Within r2SCAN+rVV10, PdAu3I8 in C2/m is found to have a states at the Fermi level per eV per atom of its element (Pd 4d) of 0.082, a states at the Fermi level per eV per atom of its element (Au 5d) of 0.49 and a states at the Fermi level per eV per atom of its element (I 5p) of 0.52. LiTa3B8 in No. 191 was studied in r2SCAN meta-GGA, where its states at the Fermi level per eV per atom of its element (Ta 5d) equals 0.52 and its states at the Fermi level per eV per atom of its element (B 2p) equals 0.11. Within r2SCAN meta-GGA, Ca7Rh20B14 in No. 69 is found to have a states at the Fermi level per eV per atom of its element (Ca 3d) of 0.098, a states at the Fermi level per eV per atom of its element (Rh 4d) of 0.21 and a states at the Fermi level per eV per atom of its element (B 2p) of 0.15. Within r2SCAN meta-GGA, KY2Ti2O5S2 in No. 123 is found to have a states at the Fermi level per eV per atom of its element (Y 4d) of 0.023, a states at the Fermi level per eV per atom of its element (Ti 3d) of 1.12, a states at the Fermi level per eV per atom of its element (O 2p) of 0.024 and a states at the Fermi level per eV per atom of its element (S 3p) of 0.001. Within r2SCAN meta-GGA, MgHf2In in No. 123 is found to have a states at the Fermi level per eV per atom of its element (Hf 5d) of 1.32, a states at the Fermi level per eV per atom of its element (In 5s) of 0.006 and a states at the Fermi level per eV per atom of its element (In 5p) of 0.32. Hf2AsN in No. 194 was studied in r2SCAN meta-GGA, where its states at the Fermi level per eV per atom of its element (Hf 5d) equals 0.24, its states at the Fermi level per eV per atom of its element (As 4s) equals 0.004, its states at the Fermi level per eV per atom of its element (As 4p) equals 0.037 and its states at the Fermi level per eV per atom of its element (N 2p) equals 0.029. Within r2SCAN+rVV10, Y6SbTe3Se2 in No. 12 is found to have a states at the Fermi level per eV per atom of its element (Y 4d) of 0.73, a states at the Fermi level per eV per atom of its element (Sb 5s) of 0.007, a states at the Fermi level per eV per atom of its element (Sb 5p) of 0.089, a states at the Fermi level per eV per atom of its element (Te 5s) of 0.005, a states at the Fermi level per eV per atom of its element (Te 5p) of 0.080 and a states at the Fermi level per eV per atom of its element (Se 4p) of 0.038. Within r2SCAN meta-GGA, MgGaAl4 in No. 65 is found to have a states at the Fermi level per eV per atom of its element (Ga 4s) of 0.092, a states at the Fermi level per eV per atom of its element (Ga 4p) of 0.34 and a states at the Fermi level per eV per atom of its element (Al 3p) of 0.26.